With PBEsol on HSE06 geometries, we obtain for a pair made of Cd substituting for Ga and Mn substituting for Ga in wurtzite gallium mononitride [P6_3mc] (charge 0, spin 3/2, about Cs symmetry, nucleus: Ga with 4 N at 1.93 to 1.96 Å, 3.21 Å from the atom with the most spin, mean of 2 alike) a ⁶⁹Ga quadrupole coupling constant of 13.4 MHz and a spin density integrated over the atom's Voronoi cell of 0.016 electrons.

With PBEsol on HSE06 geometries, we obtain for Be substituting for Ga in β-gallium sesquioxide [C2/m] (charge 0, spin 1/2, on the Ga site with 4 O at a mean 1.84 Å, about Cs symmetry, nucleus: Ga with 4 O at 1.82 to 1.86 Å, 3.24 Å from the atom with the most spin) a ⁶⁹Ga quadrupole coupling constant of -15.2 MHz and a spin density integrated over the atom's Voronoi cell of -0.001 electrons.